compound; space group; system; theory; remark; formation energy from the elements [eV/atom]; observed
Cl3I3InSb; P3; -; MACE-MPA-0+D3(BJ) (machine-learned potential); -; -0.97; -
Mg4O7Zn3; C2/m; C2/m order with 48% unlike pairs; GGA-PBEsol; -; -2.21; -
AlCu2GaO4; P-3m1; -; r²SCAN; doubtful: it includes the strain energy of another functional's geometry; -1.93; -
Ba3CaP2O; P4/mmm; -; r²SCAN; doubtful: it includes the strain energy of another functional's geometry; -1.44; -
HfMo3N4; P2/m; -; PET-MAD-S 1.6 (machine-learned potential); -; -0.79; -
rock-salt TaC; Fm-3m; -; r²SCAN; -; -0.73; formation enthalpy -35 kcal/mol (298 K)
Li3AsO4; Pmn21; -; GGA-PBE; -; -1.95; formation enthalpy -1623.4 kJ/mol (orthorhombic, 298 K)
yttrium nitride (YN); P63/mmc; started as NiAs type; GGA-PBEsol; -; -1.52; YN (fcc, Fm-3m): formation enthalpy -71.5 kcal/mol (298 K)
O4VW; Cmmm; -; GGA-PBEsol; doubtful: it includes the strain energy of another functional's geometry; -2.19; -
IPPbSr; Pmm2; -; PBE+D3(BJ); -; -0.68; -
ordered TiS1.5Se0.5; P3m1; -; rev-vdW-DF2; -; -1.39; -
CoNiPd; P3m1; -; GGA-PBE; -; 0.07; -
RuS4Ti; Cmmm; -; SCAN; doubtful: it includes the strain energy of another functional's geometry; -0.81; -
C2GePb3; P3m1; -; r²SCAN; doubtful: it includes the strain energy of another functional's geometry; 1.11; -
AsGaInSb; R3m; -; DFT-LDA; -; -0.11; -
WPtSe2Te2; P2/m; -; rev-vdW-DF2; -; -0.10; -
Heusler FeNi2Si; Fm-3m; -; AM05; doubtful: it includes the strain energy of another functional's geometry; -0.36; -
MoNb3S8; R3m; -; DFT-LDA; doubtful: it includes the strain energy of another functional's geometry; -1.20; -
O6Pb2RuZr; I4/m; -; MACE-MPA-0 (machine-learned potential); -; -1.86; -
niobium phosphide (NbP); P63/mmc; started as wurtzite; GGA-PBE; -; -0.60; -
SSe4Sn3Te; P3m1; -; DFT-LDA; doubtful: it includes the strain energy of another functional's geometry; -0.33; -
AgCu2Pt; P2; -; GGA-PBEsol; -; 0.00; -
ordered Hf0.5Ti0.5Br4; P2; -; DFT-LDA; doubtful: it includes the strain energy of another functional's geometry; -1.62; -
Cu2Mg3O5; Immm; -; GGA-PBE; -; -1.72; -
AuIn2Sb2; C2/c; -; GGA-PBE; -; -0.04; -
TiTa3C4; P3m1; -; WC; doubtful: it includes the strain energy of another functional's geometry; -0.10; -
Cd2AsH; P4/mmm; -; GGA-PBE; -; 0.17; -
In2AlSb3; I-4m2; -; DFT-LDA; doubtful: it includes the strain energy of another functional's geometry; -0.10; -
SeSnTe; P-6m2; -; rev-vdW-DF2; -; -0.09; -
Al6P5As; C222; -; WC; -; -0.57; -
CoRu3; Imm2; -; GGA-PBEsol; -; 0.09; -
Rb3MnZn2F9; P63/mmc; -; PBE+U; -; -2.88; -